## baddeleyite (ZrO2), C-on-O substitution adjacent to a Nb-on-Zr substitution, charge -2, spin 1/2, on the O site with 4 Zr at a mean 2.21 Å, about C1 symmetry, nucleus: Nb with 1 C at 2.02 Å and 6 O at 2.10 to 2.33 Å, part of the defect and with the most spin
HSE06 results
remark: transition-metal guests' couplings missed their lab check; the orbital term is left out, and may be large
dipolar ⁹³Nb hyperfine coupling T (A∥ = A_iso + 2T): -92.0 MHz